Simulation summary

RbKHgBr4 (P21/m); r2SCAN+rVV10; electron effective mass along the b axis 0.46 m_0; electron effective mass me* along the c direction 0.54 m_0; effective electron mass along a* 0.72 m_0